DFT results

Tetrakis(dimethylamido)hafnium adsorbed on a full inhibitor layer of pyrrole (bound by pyrrole + OH* → C4H4N* + H2O; 3.3 per nm²), less one molecule per cell, on amorphous HfO$_2$ with 6.7×10¹⁴ OH/cm² (1.19 nm² supercell) was studied in r²SCAN+rVV10 (remark: one patch of a glass that a learned potential made), where its shortest distance from the molecule's H to the surface's Hf equals 2.54 Å, its height of the precursor's Hf above the undisturbed layer's top heavy atom equals -0.7 Å and its net Bader charge of the adsorbed molecule equals -0.02 e.